- Si(110) covered with hydrogen except at the reacting site, those unreacted Si-H bonds that were held in place (8 per cell) around the step SiH3* → SiH* + H2(g) (at two bonded surface atoms (Ge-SiH3 and Ge-H)), 1.3 nm² cell: finite-field PBEsol (remark: not checked against measurements; the product may have lower forms; each bond is taken as a local mode) integrated molar absorption coefficient summed over their IR stretching bands (after the step, field normal to the surface) 40 km/mol